{"compound": "zinc-blende AlAs", "space_group": "F-43m", "system": "As on Al's site", "method": "DD-RSH-CAM", "PL FWHM (300 K, hole capture, initial charge 0) [eV]": 0.26}
{"compound": "Ag2Al2Te3Se", "space_group": "C2", "system": "Se on Al's site", "method": "r2SCAN+rVV10 with HSE06 band edges", "emission FWHM at room temperature for electron capture in charge state 0 [eV]": 0.33}
{"compound": "MgZnSe₂", "space_group": "#31", "system": "Mg-site Li (Li_Mg)", "method": "r2SCAN+rVV10 with HSE06 band edges", "remark": "further charges may be stable", "emission FWHM at room temperature for electron capture in charge state 0 [eV]": 0.39}
{"compound": "Lu2Ge2O7", "space_group": "P-1", "system": "Co on Lu's site, site 2i at 0.23 0.45 0.24", "method": "r2SCAN with HSE06 band edges", "remark": "further charges may be stable", "emission FWHM at room temperature for electron capture in charge state 0 [eV]": 0.66}
{"compound": "strontium selenite", "space_group": "#11", "system": "Sr-site Er (Er_Sr)", "method": "r2SCAN with HSE06 band edges", "PL FWHM (300 K, hole capture, initial charge 0) [eV]": 0.85}
{"compound": "SrSiN₂", "space_group": "#14", "system": "N-site O (O_N), crystallographic site 4e, x/a = 0.29, y/b = 0.09, z/c = 0.92", "method": "r2SCAN with HSE06 band edges", "remark": "further charges may be stable", "PL FWHM (300 K, hole capture, initial charge -1) [eV]": 0.67}
{"compound": "hafnium titanate", "space_group": "#2", "system": "O-site Cl (Cl_O), 2i position, fractional coordinates 0.22, 0.08, 0.88", "method": "hybrid DFT (HSE06)", "PL FWHM (300 K, hole capture, initial charge 0) [eV]": 0.65}
{"compound": "columbite magnesium niobate", "system": "Nb-on-Mg antisite defect (Nb_Mg)", "method": "DD-RSH-CAM", "PL FWHM (300 K, hole capture, initial charge +2) [eV]": 0.73}